Relaxed structures from a DFT study of O2 adsorbed on Al/Ru-terminated RuAl(110)

They can include metastable forms and reference structures, such as a clean host or a free molecule. Learned potentials proposed many of the starting structures, and made any amorphous part.

A slab (Al32O2Ru32), relaxed in rev-vdW-DF2 with the first 32 atoms held:
66
Lattice="10.3674 0 0 -3.4558 9.7744 0 0 0 22.5" pbc="T T F"
Ru 0.864 1.222 6
Al 3.456 1.222 6
Ru 6.048 1.222 6
Al 8.639 1.222 6
Al 0 3.665 6
Ru 2.592 3.665 6
Al 5.184 3.665 6
Ru 7.776 3.665 6
Ru -0.864 6.109 6
Al 1.728 6.109 6
Ru 4.32 6.109 6
Al 6.912 6.109 6
Al -1.728 8.553 6
Ru 0.864 8.553 6
Al 3.456 8.553 6
Ru 6.048 8.553 6
Al 0 0 8.116
Ru 2.592 0 8.116
Al 5.184 0 8.116
Ru 7.776 0 8.116
Ru -0.864 2.444 8.116
Al 1.728 2.444 8.116
Ru 4.32 2.444 8.116
Al 6.912 2.444 8.116
Al -1.728 4.887 8.116
Ru 0.864 4.887 8.116
Al 3.456 4.887 8.116
Ru 6.048 4.887 8.116
Ru -2.592 7.331 8.116
Al 0 7.331 8.116
Ru 2.592 7.331 8.116
Al 5.184 7.331 8.116
Ru 0.856 1.23 10.205
Al 3.458 1.214 10.231
Ru 6.042 1.226 10.205
Al 8.631 1.219 10.199
Al 0.018 3.667 10.205
Ru 2.602 3.655 10.204
Al 5.182 3.667 10.186
Ru 7.782 3.685 10.225
Ru -0.883 6.112 10.24
Al 1.722 6.085 10.202
Ru 4.32 6.114 10.24
Al 6.898 6.108 10.196
Ru 0.866 8.54 10.217
Ru 6.047 8.538 10.245
Al -1.727 8.572 10.184
Al 3.455 8.568 10.202
Ru 7.718 0.066 12.31
Ru -0.846 2.413 12.283
Al 1.771 2.443 12.333
Ru 4.373 2.506 12.299
Ru 0.859 4.87 12.295
Al 3.386 4.913 12.295
Ru 6.066 4.862 12.34
Ru 7.773 7.334 12.296
Ru 2.507 7.378 12.272
Ru -0.902 9.731 12.295
Al 6.882 9.772 12.305
Al 5.124 0.046 12.366
Al 6.944 2.471 12.351
Al 8.654 4.785 12.416
Al 5.02 7.45 12.374
Al -0.024 7.337 12.478
O -0.773 5.962 13.441
O 6.234 6.578 13.395

A slab (Al32O2Ru32), relaxed in rev-vdW-DF2 with the first 32 atoms held:
66
Lattice="10.3674 0 0 -3.4558 9.7744 0 0 0 22.5" pbc="T T F"
Ru 0.864 1.222 6
Al 3.456 1.222 6
Ru 6.048 1.222 6
Al 8.639 1.222 6
Al 0 3.665 6
Ru 2.592 3.665 6
Al 5.184 3.665 6
Ru 7.776 3.665 6
Ru -0.864 6.109 6
Al 1.728 6.109 6
Ru 4.32 6.109 6
Al 6.912 6.109 6
Al -1.728 8.553 6
Ru 0.864 8.553 6
Al 3.456 8.553 6
Ru 6.048 8.553 6
Al 0 0 8.116
Ru 2.592 0 8.116
Al 5.184 0 8.116
Ru 7.776 0 8.116
Ru -0.864 2.444 8.116
Al 1.728 2.444 8.116
Ru 4.32 2.444 8.116
Al 6.912 2.444 8.116
Al -1.728 4.887 8.116
Ru 0.864 4.887 8.116
Al 3.456 4.887 8.116
Ru 6.048 4.887 8.116
Ru -2.592 7.331 8.116
Al 0 7.331 8.116
Ru 2.592 7.331 8.116
Al 5.184 7.331 8.116
Ru 0.854 1.231 10.222
Al 3.456 1.222 10.207
Ru 6.058 1.213 10.222
Al 0.003 3.67 10.193
Ru 2.593 3.667 10.208
Al 5.181 3.667 10.205
Ru 7.787 3.66 10.222
Ru -0.863 6.111 10.209
Al 1.727 6.109 10.217
Ru 4.317 6.107 10.208
Al 6.911 6.109 10.207
Al 3.452 8.548 10.193
Al -1.726 8.551 10.205
Ru 0.863 8.551 10.208
Ru 6.036 8.559 10.222
Al 8.639 1.222 10.265
Al 5.188 0.011 12.336
Al 1.725 2.431 12.336
Ru 4.295 2.453 12.295
Al 6.843 2.493 12.279
Ru 0.844 4.857 12.293
Al 3.428 4.907 12.342
Ru 6.03 4.907 12.295
Al 8.631 4.878 12.336
Ru -2.573 7.31 12.295
Al 0.03 7.31 12.342
Al 5.194 7.339 12.336
Ru 2.613 7.36 12.293
Al -3.386 9.724 12.278
Ru -0.838 9.763 12.295
Ru 7.811 0.05 12.466
Ru 9.468 2.394 12.466
O 8.238 0.649 14.263
O 9.045 1.792 14.263

A slab (Al32O2Ru32), relaxed in rev-vdW-DF2 with the first 32 atoms held:
66
Lattice="10.3674 0 0 -3.4558 9.7744 0 0 0 22.5" pbc="T T F"
Ru 0.864 1.222 6
Al 3.456 1.222 6
Ru 6.048 1.222 6
Al 8.639 1.222 6
Al 0 3.665 6
Ru 2.592 3.665 6
Al 5.184 3.665 6
Ru 7.776 3.665 6
Ru -0.864 6.109 6
Al 1.728 6.109 6
Ru 4.32 6.109 6
Al 6.912 6.109 6
Al -1.728 8.553 6
Ru 0.864 8.553 6
Al 3.456 8.553 6
Ru 6.048 8.553 6
Al 0 0 8.116
Ru 2.592 0 8.116
Al 5.184 0 8.116
Ru 7.776 0 8.116
Ru -0.864 2.444 8.116
Al 1.728 2.444 8.116
Ru 4.32 2.444 8.116
Al 6.912 2.444 8.116
Al -1.728 4.887 8.116
Ru 0.864 4.887 8.116
Al 3.456 4.887 8.116
Ru 6.048 4.887 8.116
Ru -2.592 7.331 8.116
Al 0 7.331 8.116
Ru 2.592 7.331 8.116
Al 5.184 7.331 8.116
Ru 0.87 1.222 10.207
Al 3.461 1.221 10.197
Al 8.65 1.214 10.208
Al -0.003 3.677 10.191
Ru 2.603 3.656 10.211
Al 5.185 3.661 10.197
Ru 7.766 3.656 10.241
Ru -0.866 6.11 10.206
Al 1.715 6.106 10.191
Ru 4.32 6.103 10.207
Al 6.911 6.103 10.21
Al 3.467 8.545 10.207
Ru 6.058 8.545 10.2
Al -1.722 8.555 10.21
Ru 0.87 8.564 10.241
Ru 6.042 1.226 10.265
Ru 2.613 0.074 12.331
Ru -0.79 2.462 12.286
Al 1.692 2.524 12.303
Ru 5.983 4.841 12.329
Ru 0.81 4.924 12.292
Al 3.366 4.894 12.303
Al 8.608 4.907 12.348
Ru 2.601 7.255 12.286
Ru 7.756 7.348 12.282
Al -0.025 7.352 12.347
Ru 4.453 9.679 12.299
Al 0.066 0.026 12.366
Al 7.115 2.281 12.388
Ru 4.243 2.497 12.372
Al 5.185 7.258 12.365
Al 1.947 9.637 12.384
O 4.21 0.727 13.403
O 5.899 3.12 13.403

A slab (Al32O2Ru32), relaxed in rev-vdW-DF2 with the first 32 atoms held:
66
Lattice="10.3674 0 0 -3.4558 9.7744 0 0 0 22.5" pbc="T T F"
Ru 0.864 1.222 6
Al 3.456 1.222 6
Ru 6.048 1.222 6
Al 8.639 1.222 6
Al 0 3.665 6
Ru 2.592 3.665 6
Al 5.184 3.665 6
Ru 7.776 3.665 6
Ru -0.864 6.109 6
Al 1.728 6.109 6
Ru 4.32 6.109 6
Al 6.912 6.109 6
Al -1.728 8.553 6
Ru 0.864 8.553 6
Al 3.456 8.553 6
Ru 6.048 8.553 6
Al 0 0 8.116
Ru 2.592 0 8.116
Al 5.184 0 8.116
Ru 7.776 0 8.116
Ru -0.864 2.444 8.116
Al 1.728 2.444 8.116
Ru 4.32 2.444 8.116
Al 6.912 2.444 8.116
Al -1.728 4.887 8.116
Ru 0.864 4.887 8.116
Al 3.456 4.887 8.116
Ru 6.048 4.887 8.116
Ru -2.592 7.331 8.116
Al 0 7.331 8.116
Ru 2.592 7.331 8.116
Al 5.184 7.331 8.116
Ru 0.864 1.219 10.243
Al 3.466 1.227 10.202
Ru 6.049 1.219 10.211
Al 8.634 1.228 10.214
Al 0 3.674 10.202
Ru 2.589 3.662 10.22
Al 5.183 3.665 10.192
Ru 7.777 3.666 10.211
Ru -0.864 6.108 10.211
Al 1.729 6.109 10.193
Ru 4.323 6.112 10.22
Al 6.912 6.1 10.202
Al -1.721 8.546 10.215
Al 3.447 8.547 10.202
Ru 0.864 8.555 10.211
Ru 6.048 8.555 10.244
Ru 2.61 0.047 12.27
Al 5.184 0 12.3
Al 6.985 2.393 12.301
Ru -0.821 2.474 12.273
Ru 4.362 2.469 12.299
Ru 6.037 4.84 12.297
Al -1.727 4.886 12.3
Ru 0.877 4.932 12.297
Ru 2.554 7.305 12.299
Ru 7.739 7.296 12.273
Al -0.069 7.379 12.301
Ru 4.303 9.725 12.27
Al 3.457 4.887 12.351
Al 1.802 2.543 12.46
Al 5.115 7.229 12.46
Al -3.454 9.771 12.528
O 0.902 1.286 13.424
O 6.006 8.49 13.428
